{"compound": "ScAl4Sb3P2", "space_group": "P1", "method": "LDA", "mean atomic volume [Å³ per atom]": 25.5}
{"compound": "Y6Co4NiPd", "space_group": "I4/mmm", "system": "+2.4% uniaxial strain along [100]", "method": "r²SCAN", "remark": "without LO-TO splitting", "maximum zone-center phonon frequency (no LO-TO splitting) [cm^-1]": 191}